At the r2SCAN+rVV10 level, MnNiSi (space group P63/mmc) shows a ΔH_f of -0.47 eV/atom.

At the PBE level, rhombohedral Ni3Se2 (space group R32) shows a ΔH_f of -0.26 eV/atom. Experimentally, Ni3Se2 (R32) has a formation enthalpy of -179.5 kJ/mol, or -0.3721 eV/atom (298.15 K, direct reaction calorimetry).

At the r2SCAN+U level, FeKI4 (space group P4/nbm) shows a ΔH_f of -0.74 eV/atom.

At the r2SCAN level, CsBeF3 (space group Pnma) shows a ΔH_f of -3.38 eV/atom.

At the r2SCAN level, Ta3PbS6 (space group P63/mcm) shows a ΔH_f of -1.19 eV/atom.

At the r2SCAN level, Pb2CuNbO5 (space group Cmm2) shows a ΔH_f of -1.74 eV/atom.

At the r2SCAN level, Ni2BaP4 (space group C2/m) (spin-restricted) shows a ΔH_f of -0.70 eV/atom.

At the r2SCAN+D4 level, P2H4S2 (space group C2/c) shows a ΔH_f of -0.02 eV/atom.

At the r2SCAN level, Ta4HfC5 (space group C2/m) shows a ΔH_f of -0.79 eV/atom.

At the r2SCAN+rVV10 level, Na2ZnCl4 (space group I-42d) shows a ΔH_f of -1.83 eV/atom.

At the r2SCAN+U level, Mn5Cs9F24 (space group I4/mmm) shows a ΔH_f of -2.98 eV/atom.

According to r2SCAN, Sn6Rh5Ti4 (space group R-3m) has a ΔH_f of -0.60 eV/atom.